Task: estimate the r2SCAN+rVV10 with HSE06 band edges result for a hexagonal BaAg5 (11-21)/perovskite YScO3 (110) Schottky contact (remark: this method failed a lab check: a barrier's change between two metals on one substrate).
Answer: Schottky barrier Φn 2.65 eV and Schottky barrier Φp 3.65 eV

Q: What does r2SCAN with HSE06 band edges give for the CdTe (110)/NbSi2 interface (remark: this method failed a lab check: a barrier's change between two contacts on one III–V crystal; this method failed a lab check: a barrier's change between two nitrides or other such compounds on Si or Ge)?
A: The Schottky barrier Φn is -0.208 eV and the Schottky barrier Φp is 1.45 eV.

Task: estimate the r2SCAN+rVV10 with HSE06 band edges result for a C40 NbGe2 (10-10)/triclinic HfZrO4 (101) [baddeleyite (-101)] Schottky contact (remark: this method failed a lab check: a barrier's change between two metals on one substrate).
Answer: Schottky barrier Φn 1.39 eV and Schottky barrier Φp 3.98 eV

Q: What does r2SCAN+rVV10 with HSE06 band edges give for a cubic YB6 (111)/tetragonal YPO4 (110) Schottky contact (remark: this method failed a lab check: a barrier's change between two metals on one substrate)?
A: The Schottky barrier Φn is 2.41 eV and the Schottky barrier Φp is 5.46 eV.

Task: estimate the r2SCAN+rVV10 with HSE06 band edges result for Ag(111) on AlF3(11−20) (rhombohedral trifluoride structure).
Answer: Schottky barrier Φn 1.43 eV

Task: estimate the r2SCAN+rVV10 with HSE06 band edges result for an α-Al (110)/anti-Ruddlesden–Popper Ca4Bi2O (001) Schottky contact, coincidence cell 2 (remark: this method failed a lab check: a barrier's change between two metals on one substrate).
Answer: Schottky barrier Φn 0.735 eV and Schottky barrier Φp 0.188 eV

Q: What does r2SCAN+rVV10 with HSE06 band edges give for a rhombohedral Ni3S2 (10-11)/anti-bixbyite Mg3P2 (100) Schottky contact (remark: this method failed a lab check: a barrier's change between two metals on one substrate)?
A: The Schottky barrier Φn is 0.610 eV and the Schottky barrier Φp is 1.62 eV.

Q: What does r2SCAN with HSE06 band edges give for the InAlP2 (001)/CoSi2 interface (remark: this method failed a lab check: a barrier's change between two contacts on one III–V crystal; this method failed a lab check: a barrier's change between two nitrides or other such compounds on Si or Ge)?
A: The Schottky barrier Φn is 1.19 eV and the Schottky barrier Φp is 1.04 eV.

Task: estimate the r2SCAN+rVV10 with HSE06 band edges result for a fcc Pt (111)/trigonal SrMg2Bi2 (0001) Schottky contact (remark: this method failed a lab check: a barrier's change between two metals on one substrate).
Answer: Schottky barrier Φn 0.445 eV

Q: What does r2SCAN with HSE06 band edges give for the InP (110)/PdCoO2 interface (remark: this method failed a lab check: a barrier's change between two contacts on one III–V crystal; this method failed a lab check: a barrier's change between two nitrides or other such compounds on Si or Ge)?
A: The Schottky barrier Φn is 0.536 eV and the Schottky barrier Φp is 0.800 eV.

Q: What does r2SCAN+rVV10 with HSE06 band edges give for an orthorhombic Co2Si (100)/orthorhombic PbCl2 (001) Schottky contact (remark: this method failed a lab check: a barrier's change between two metals on one substrate)?
A: The Schottky barrier Φn is 1.39 eV and the Schottky barrier Φp is 2.87 eV.

Task: estimate the r2SCAN+rVV10 with HSE06 band edges result for a L12 NbIr3 (100)/hexagonal InN (10-10) Schottky contact (remark: this method failed a lab check: a barrier's change between two metals on one substrate).
Answer: Schottky barrier Φn -0.719 eV and Schottky barrier Φp 1.40 eV

Q: What does r2SCAN+rVV10 with HSE06 band edges give for a cubic CoGa (110)/hexagonal MnTe (10-12) Schottky contact, coincidence cell 2 (remark: this method failed a lab check: a barrier's change between two metals on one substrate)?
A: The Schottky barrier Φn is 0.537 eV and the Schottky barrier Φp is 0.528 eV.

Task: estimate the r2SCAN+rVV10 with HSE06 band edges result for a tetragonal Nb3Si2 (111)/cubic LaN (100) Schottky contact (remark: this method failed a lab check: a barrier's change between two metals on one substrate).
Answer: Schottky barrier Φn -0.593 eV and Schottky barrier Φp 1.24 eV

Task: estimate the r2SCAN+rVV10 with HSE06 band edges result for a bcc Nb (110)/tetragonal AgAuF4 (100) Schottky contact (remark: this method failed a lab check: a barrier's change between two metals on one substrate).
Answer: Schottky barrier Φn 0.467 eV and Schottky barrier Φp 1.83 eV

Q: What does r2SCAN+rVV10 with HSE06 band edges give for a hexagonal Ti2AlC (0001)/cubic ZnFe2O4 (111) Schottky contact (remark: this method failed a lab check: a barrier's change between two metals on one substrate)?
A: The Schottky barrier Φn is 0.856 eV and the Schottky barrier Φp is 2.03 eV.